When the Co-Ag-Cu compound Co2Ag2Cu3 (Cm) is calculated with HSE06 hybrid DFT, the net spin moment is 0.58 Bohr magnetons per atom.

When the Ti-Co-Al compound TiCo2Al (Fm-3m) (fixed TiPt2Al cell) is calculated with GGA-PBEsol, the net spin moment is 0.25 Bohr magnetons per atom. When unstrained TiCo2Al (Heusler) is measured, the saturation moment per atom is 0.185 μB.

When the Ca-Co-Ni compound Ca2CoNi3 (C2/m) is calculated with HSE06 hybrid DFT, the net spin moment is 0.09 Bohr magnetons per atom.

When Mn2FeCoC4 (I-4) (-1.2% uniaxial strain along [001]) is calculated with HSE06 hybrid DFT, the net spin moment is 0.67 Bohr magnetons per atom.

When the Rh-Ni compound Rh5Ni (Cmmm) (fixed Rh5Pt cell) is calculated with r2SCAN meta-GGA, the net spin moment is 0.57 Bohr magnetons per atom.

When the Ni-Pd-Ga compound Ni2Pd8Ga (C2/m) (ferromagnetic) is calculated with r2SCAN meta-GGA, the net spin moment is 0.32 Bohr magnetons per atom.

We ran optB88-vdW on the Ta-Nb-Co-Ni compound TaNbCo3Ni3 (Amm2) and found that its net spin moment is 0.07 Bohr magnetons per atom.

When scandium titanium germanide (Sc2TiGe) (Cmcm) (fixed TiNb2Ge cell) is calculated with GGA-PBEsol, the net spin moment is 0.29 Bohr magnetons per atom.

We ran r2SCAN meta-GGA on CrTa2Si2C5 (P3m1) and found that its net spin moment is 0.17 Bohr magnetons per atom.

When the Fe-Ni-Zn compound FeNi9Zn2 (P4/mmm) (under 7.5 GPa) is calculated with MGGAC, the net spin moment is 0.66 Bohr magnetons per atom.

We ran LDA (VWN) on manganese iridium germanide (MnIr2Ge) (Fm-3m) and found that its net spin moment is 1.20 Bohr magnetons per atom.

We ran mBJ on CuGeF4 (C2/c) and found that its net spin moment is 0.17 Bohr magnetons per atom.

When Ag4Co (Ibam) (+1.5% uniaxial strain along [100]) is calculated with MS1, the net spin moment is 0.38 Bohr magnetons per atom.

We ran r2SCAN meta-GGA on the Hf-Co-Ni compound Hf2Co3Ni4 (C2/m) (-2.4% (010) biaxial strain, out-of-plane dimension fixed) and found that its net spin moment is 0.46 Bohr magnetons per atom.

We ran GGA-PBEsol on the V-Fe-Ni compound VFe2Ni3 (P4/mmm) (biaxially strained by +1.6% in the (001) plane) and found that its net spin moment is 1.06 Bohr magnetons per atom.

When the Mn-Pd-Ni compound Mn2Pd2Ni3 (C2/m) is calculated with LDA+SOC, the net spin moment is 1.30 Bohr magnetons per atom.